{"compound": "Al₃₂Si₁₅CTe₁₆", "space_group": "P4̄, tetragonal", "method": "HSEsol", "heat of formation [eV atom⁻¹]": -0.2}